compound & space group & method & remark & net spin moment [μB per atom] \\
\hline
B2N2Zn & R-3m & r2SCAN+rVV10 & - & 0.00 \\
K$_{2}$Pb$_{2}$Se$_{3}$ & R3, no. 146 & PBEsol & - & 0.00 \\
PbMgF$_{6}$ & R$\bar{3}$, no. 148 & r2SCAN+rVV10 & - & 0.00 \\
YIr$_{2}$B$_{2}$C & I4/mmm, no. 139 & r2SCAN & - & 0.00 \\
La2Cd17 & R-3m & r2SCAN & - & 0.00 \\
YCoSi & Pnma, no. 62 & r2SCAN & - & 0.00 \\
Ca4In3Si & Im-3m & r2SCAN & - & 0.00 \\
Mg2Pd5Hg2Zn & P4/mmm & r2SCAN & - & 0.00 \\
K$_{3}$BaSbTe & P$\bar{6}$m2, no. 187 & r2SCAN & - & 0.00 \\
LiGeBO4 & P63 & r2SCAN+rVV10 & - & 0.00 \\
UTc$_{3}$C & Pm$\bar{3}$m, no. 221 & r2SCAN & the magnetic order is undecided & 0.02 \\
Lu$_{3}$AlS$_{6}$ & R3, no. 146 & PBEsol & - & 0.00 \\
PbAu$_{2}$Cl$_{8}$ & I422, no. 97 & r2SCAN+rVV10 & - & 0.00 \\
ThIrSb & P6$_{3}$mc, no. 186 & r2SCAN & - & 0.00 \\
K2BaGe2Te2O12 & P-3 & vdW-DF-cx & - & 0.00 \\
Ba3CaPt & R3m & r2SCAN & - & 0.07 \\
SnAs2S & Pmn21 & rev-vdW-DF2 & - & 0.00 \\
BeCN$_{2}$ & Pc, no. 7 & r2SCAN+rVV10 & - & 0.00 \\
SrUON$_{2}$ & Imma, no. 74 & r2SCAN & - & 0.00 \\
GeB$_{5}$O$_{7}$F$_{3}$ & Cc, no. 9 & r2SCAN & - & 0.00 \\
Zr$_{5}$Co$_{3}$Cu & I4mm, no. 107 & r2SCAN & the magnetic order is undecided & 0.00 \\
LaTe$_{2}$ & P4/nmm, no. 129 & r2SCAN+rVV10 & - & 0.00 \\
Ca2As & I4/mmm & r2SCAN+rVV10 & - & 0.00 \\
K4Au2O & I4/mmm & r2SCAN & - & 0.00 \\